## zinc-blende aluminium arsenide (space group F-43m, #216), interstitial boron
DFT-HSE06 results
remark: the guest may have taken a host atom's site
d_min(B–As), q = +3: 2.15 angstrom